Calculations on a (110)-oriented SrV<sub>3</sub>O<sub>8</sub> surface (space group C2/m, #12) (9.3 Å thick layer) with LDA yield a largest spin moment on one atom of 0.908 μB.
With r²SCAN, we obtain for a (010)-oriented Cd<sub>2</sub>OS surface (space group Cm, #8) (3.9 Å thick layer) a surface energy of 0.49 J/m².
With PBEsol+D3(BJ), we obtain for a (010)-oriented LiCNS surface (space group Pnma, #62) (5.4 Å thick layer) (remark: doubtful: the cells may differ in a second way, such as a distortion that only some of them made, so their differences needn't come from the stated change) an ionization energy of 6.22 eV.
With r2SCAN+rVV10, we obtain for W<sub>Sc</sub> in ScS (space group P6<sub>3</sub>/mmc, #194) (1 in every 16 substituted) a density of states within about 0.4 eV of the Fermi level of 0.460 states/eV per atom.
Calculations on TiHfCN (space group Pmm2, #25) with r²SCAN yield a density of states within about 0.4 eV of the Fermi level of 0.273 states/eV per atom.
Calculations on the (010) surface of Pd5Au (space group C2/m) (12.4 Å film) with PBEsol yield a surface energy of 1.96 J/m².
Calculations on β-PdCu with r2SCAN+D3(BJ)+SOC (remark: doubtful: the average over energy may be far from the value at the Fermi level itself, and can even change the other way) yield a density of states within about 0.4 eV of the Fermi level of 0.973 states/eV per atom.
With PBEsol, we obtain for neutral F<sub>i</sub> in Cs<sub>4</sub>TlBi<sub>3</sub> (space group Pmm2, #25) (32-atom supercell) a density of states within about 0.4 eV of the Fermi level of 0.432 states/eV per atom.
Calculations on Tl<sub>In</sub> (site 1 of 2) in YSc<sub>2</sub>In<sub>3</sub>Se<sub>6</sub> (space group C2/m, #12) (1 in every 9 substituted) with r²SCAN yield a lattice constant a of 6.934 Å, a lattice constant b of 11.99 Å, a lattice constant c of 8.015 Å, a mean distance from the doped site to its 6 nearest neighbours of 3.269 Å and a change in volume per atom of 0.295 %.
Calculations on Te<sub>Br</sub> in CsTlBr<sub>2</sub> (space group R-3m, #166) (1 in every 14 substituted) with r2SCAN+rVV10 yield a substitution energy of 3.02 eV.
Calculations on a nanosheet of GeI<sub>2</sub> (space group P-3m1, #164) (2 ML) with HSE06 yield an electron affinity of 3.55 eV.
With LDA, we obtain for neutral P<sub>As</sub> (site 3 of 5) in In<sub>2</sub>Al<sub>5</sub>P<sub>2</sub>As<sub>5</sub> (space group Cm, #8) (42-atom cell, chemical potentials of the pure elements) a formation energy of -0.18 eV.
With HSE06, we obtain for Cs<sub>2</sub>K<sub>2</sub>Mg<sub>4</sub>SbAs<sub>3</sub> (space group I4mm, #107) an electron effective mass of 0.17 electron masses.
With r²SCAN, we obtain for neutral Va<sub>N</sub> in TaNbCN (space group P6<sub>3</sub>mc, #186) (32-atom supercell) a density of states within about 0.4 eV of the Fermi level of 0.300 states/eV per atom.
With PBEsol, we obtain for CaLa<sub>3</sub>InSnGe<sub>4</sub> (space group Pm, #6) a volume of 25.1 Å³ per atom.
Calculations on neutral Zn<sub>Ag</sub> (11-fold site) in Ag<sub>6</sub>ZnSn<sub>2</sub> (space group Immm, #71) (27-atom supercell) with LDA yield a density of states within about 0.4 eV of the Fermi level of 0.314 states/eV per atom.
Calculations on Sn<sub>Sb</sub> (site 1 of 3) in In<sub>5</sub>GaP<sub>3</sub>Sb<sub>3</sub> (space group P3m1, #156) (1 in every 9 substituted) with mBEEF (remark: doubtful: it includes the strain energy of another functional's geometry) yield a substitution energy of 0.80 eV.
With r2SCAN+SOC, we obtain for a (110)-oriented Zr<sub>4</sub>Al surface (space group I4/m, #87) (19.8 Å thick layer) a calculated band gap of 0.00 eV.
With r2SCAN+SOC, we obtain for Sb<sub>Ge</sub> (site 1 of 4) in Sn<sub>2</sub>Si<sub>5</sub>Ge<sub>7</sub> (space group I-4m2, #119) (1 in every 14 substituted) (remark: doubtful: it includes the strain energy of another functional's geometry) a substitution energy of 1.04 eV.
With PBEsol, we obtain for Zr<sub>3</sub>Ti<sub>3</sub>GaSb<sub>2</sub> (space group P-62m, #189) an elastic constant C33 of 168.0 GPa, an elastic constant C44 of 85.45 GPa and a Poisson's ratio (Hill average) of 0.275.
With r²SCAN, we obtain for a (10-10)-oriented Mg<sub>6</sub>PtAg<sub>2</sub> surface (space group P-3m1, #164) (8.1 Å thick layer) (remark: doubtful: the cells may differ in a second way, such as a distortion that only some of them made, so their differences needn't come from the stated change) a distance between the film's outermost nuclei of 7.121 Å.
Calculations on Li<sub>2</sub>IrBr<sub>4</sub>Cl<sub>2</sub> (space group P-1, #2) with r2SCAN+D3(BJ) yield a mean distance from Br to its 3 nearest neighbours of 2.608 Å.
With PBEsol, we obtain for a (100)-oriented Ca<sub>2</sub>Pt<sub>2</sub>In surface (space group C2/c, #15) (9.7 Å thick layer) a density of states within about 0.2 eV of the Fermi level of 0.521 states/eV per atom.
Calculations on Ti<sub>6</sub>C<sub>3</sub>N<sub>2</sub> (space group C2/m, #12) with MS0 (remark: doubtful: it includes the strain energy of another functional's geometry) yield a formation energy of -1.28 eV per atom.
With PBEsol, we obtain for Pb<sub>Sr</sub> (10-fold site) in Sr<sub>3</sub>SiO<sub>5</sub> (space group I4/mcm, #140) (1 in every 12 substituted) a calculated widest gap near the Fermi level of 3.604 eV and a calculated gap between filled and empty levels of 3.604 eV.
With SOGGA, we obtain for a (100)-oriented Na<sub>2</sub>TlPS<sub>4</sub> surface (space group I-42m, #121) (10.6 Å thick layer) a calculated band gap of 2.45 eV.
Calculations on a neutral Ga vacancy in ZrPtGa (space group P63/mmc) (36-atom cell) with HSE06 yield a density of states within about 0.4 eV of the Fermi level of 0.535 states/eV per atom.
Calculations on V<sub>4</sub>Au<sub>2</sub>CN (space group P-3m1, #164) with PET-OMat-S (machine-learned potential) yield a volume of 12.5 Å³ per atom.
Calculations on CaNi<sub>4</sub>Si<sub>2</sub> (space group P4<sub>2</sub>/mnm, #136) with SCAN+rVV10 (remark: doubtful: it includes the strain energy of another functional's geometry) yield a formation energy of -0.52 eV per atom.
With r²SCAN, we obtain for a (10-11)-oriented slab of MgZr<sub>2</sub> (ca. 14 Å thick, outermost magnesium exchanged for calcium) a work function of 3.36 eV.
With HISS+SOC, we obtain for a (11-20)-oriented Zn<sub>5</sub>S<sub>2</sub>SeTe<sub>2</sub> surface (space group R3m, #160) (4.0 Å thick layer) a calculated band gap of 3.86 eV.
Calculations on neutral K<sub>Sr</sub> (site 2 of 2) in KSr<sub>2</sub>InBr<sub>6</sub> (space group R3, #146) (30-atom cell, chemical potentials of the pure elements) with PBEsol yield a formation energy of 2.55 eV.